SevenNet-l3i5 (machine-learned potential) run on Ti2FeCo (P4/mmm) finished: lowest ω_opt(Γ) (< 0 if imaginary) = 60.67 cm^-1
r2SCAN run on Nb4Mn4Ni4GaSi3 (P-43m) (remark: doubtful) finished: lowest ω_opt(Γ) (< 0 if imaginary) = 118.5 cm^-1
PET-MAD-S 1.6 (machine-learned potential) run on Sn4Ge2Se3Te3 (P2/m) finished: lowest ω_opt(Γ) (< 0 if imaginary) = -92.28 cm^-1
r2SCAN run on LiTiIrSn (F-43m) finished: lowest ω_opt(Γ) (< 0 if imaginary) = 167.8 cm^-1
PET-OMat-S (machine-learned potential) run on V2Pd3Zn (P4/mmm) finished: lowest ω_opt(Γ) (< 0 if imaginary) = 78.84 cm^-1
MACE-MPA-0 (machine-learned potential) run on ThCuNO (P4/nmm) finished: lowest ω_opt(Γ) (< 0 if imaginary) = -153.8 cm^-1
PET-OMat-S (machine-learned potential) run on InBP2 (P3m1) finished: lowest ω_opt(Γ) (< 0 if imaginary) = 75.47 cm^-1
PET-OMat-S (machine-learned potential) run on NbMoF6 (Fm-3m) finished: lowest ω_opt(Γ) (< 0 if imaginary) = -36.19 cm^-1
LDA run on KIrS2 (P-3m1) finished: lowest ω_opt(Γ) (< 0 if imaginary) = 104.6 cm^-1, mean high-frequency relative permittivity = 9.053, long-wavelength index of refraction (isotropic average) = 3.009
PBEsol run on Mn2Mo (C2/m) finished: lowest ω_opt(Γ) (< 0 if imaginary) = 90.16 cm^-1
HSE06 run on Mg3TaAu4 (P4/mmm) finished: lowest ω_opt(Γ) (< 0 if imaginary) = 45.02 cm^-1
LDA run on Ca2YTe3 (P-3m1) finished: lowest ω_opt(Γ) (< 0 if imaginary) = 77.25 cm^-1
PBEsol run on Mn4RuGe (Cmmm) (remark: doubtful) finished: lowest ω_opt(Γ) (< 0 if imaginary) = 128.0 cm^-1
MACE-MPA-0 (machine-learned potential) run on Ru5Ga3 (Cmmm) finished: lowest ω_opt(Γ) (< 0 if imaginary) = -34.17 cm^-1
SevenNet-0 (machine-learned potential) run on ScNiCuAl (P-3m1) finished: lowest ω_opt(Γ) (< 0 if imaginary) = 84.50 cm^-1
PET-OMat-S (machine-learned potential) run on Zr2Ru3PtSi2Ge (Amm2) finished: lowest ω_opt(Γ) (< 0 if imaginary) = 62.16 cm^-1
HSE12s run on Ti4PbSiC2 (P-6m2) finished: lowest ω_opt(Γ) (< 0 if imaginary) = 63.26 cm^-1
PET-OMAD-S (machine-learned potential) run on Sb2AlNAs2 (P-3m1) finished: lowest ω_opt(Γ) (< 0 if imaginary) = -180.2 cm^-1
PBEsol run on La4Au3Zn (Pmm2) finished: lowest ω_opt(Γ) (< 0 if imaginary) = 17.78 cm^-1
PBEsol run on Mg2TaN3 (C2/c) finished: lowest ω_opt(Γ) (< 0 if imaginary) = 119.7 cm^-1, mean high-frequency relative permittivity = 6.202, long-wavelength index of refraction (isotropic average) = 2.490
PBEsol run on Sr2NiAu (P63/mmc) finished: lowest ω_opt(Γ) (< 0 if imaginary) = 14.09 cm^-1
PBEsol run on Sc4PbAsTe2 (P2/m) finished: lowest ω_opt(Γ) (< 0 if imaginary) = 64.97 cm^-1
rev-vdW-DF2 run on TiSHCl (R3m) finished: lowest ω_opt(Γ) (< 0 if imaginary) = 194.5 cm^-1
PET-OMAD-S (machine-learned potential) run on Ti3Si4Ge2 (C2) finished: lowest ω_opt(Γ) (< 0 if imaginary) = 95.31 cm^-1